Simulation summary

Compound  Symmetry  Case  Functional  Remark  Result  lab value
Sr2HfTiO6 (strontium hafnium titanium oxide)  I4/m  -  DFT-r2SCAN  doubtful: it includes the strain energy of another functional's geometry  formation energy -3.61 eV per atom  -
Ga3P2As  P3m1  -  r2SCAN+D3(BJ)  without LO-TO splitting  highest zone-center phonon frequency 380 cm⁻¹  -
Sr2RuNbO6  C2/m  -1% uniaxial strain along [010]  SevenNet-0 (machine-learned potential)  -  volume 13.0 Å³ per atom  -
La2ScAlO6 (lanthanum scandium aluminum oxide)  P4/mmm  -  CHGNet 0.3.0 (machine-learned potential)  -  elastic constant C44 61.91 GPa; Poisson's ratio (Hill average) 0.321; longitudinal speed of sound in a polycrystal 6.844 km/s; transverse speed of sound in a polycrystal 3.513 km/s; elastic Debye temperature 507.8 K  -
CdHgPBr  Pmm2  uniaxially strained by +1.5% along [010], zero transverse strain  DFT-PBEsol  -  lowest optical phonon at the zone centre (negative if imaginary) 51.99 cm⁻¹  -
Ca2Cd3As3 (calcium cadmium arsenide)  P4mm  -  DFT-r2SCAN  -  computed band gap 0.00 eV  -
Ba2AuSbS4  Pmmm  at 1.5 GPa  DFT-PBEsol  doubtful  lattice constant b 5.475 Å; lattice constant c 9.403 Å; longest distance from Ba to its first shell of neighbours 3.248 Å  -
Ru-Co-Al compound RuCoAl2  P4/mmm  [110] axis strained uniaxially by +2%  DFT-PBE  -  density of states within about 0.2 eV of the Fermi level 0.568 states/eV per atom; mean Fermi velocity 4.197 10⁵ m/s  -
W3SO12  P4mm  at 4 GPa  PBE0@PBE  -  computed band gap 3.07 eV  -
Fe-Co-Mn compound Fe2CoMn  R3m  (0001) biaxial strain, ε = -1.5%  DFT-PBE  doubtful  density of states within about 0.2 eV of the Fermi level 1.481 states/eV per atom; mean Fermi velocity 2.531 10⁵ m/s; spin polarisation near the Fermi level -3.46 %; largest spin moment on one atom 1.939 μB; energy relative to the unstrained cell 8.431 meV/atom; mean in-plane stress, positive in tension -6.681 GPa  -
cubic K3Bi  Fm-3m  -  SCAN  -  lowest optical phonon at the zone centre (negative if imaginary) 56.73 cm⁻¹  -
SnGeSi  P3m1  -  DFT-PBEsol  -  density of states within about 0.2 eV of the Fermi level 0.045 states/eV per atom  -
cobalt monoboride  Pnma  -  AM05  doubtful: it includes the strain energy of another functional's geometry  formation energy -0.48 eV per atom  -
trisilver arsenide  P6_3cm  (0001) biaxial strain, ε = +1.5%  DFT-PBEsol  -  volume 18.0 Å³ per atom  -
PbCd6HgSe8 (lead cadmium mercury selenide)  Pm  biaxially strained by +1.5% in the (001) plane, cell otherwise fixed  DFT-PBE  -  computed band gap 0.26 eV  -
BC2N  P222_1  biaxially strained by -2.4% in the (010) plane, cell otherwise fixed  GW (G₀W₀@PBEsol)  -  computed band gap 3.56 eV  unstrained BC2N (phase not stated): band gap = 2.0 eV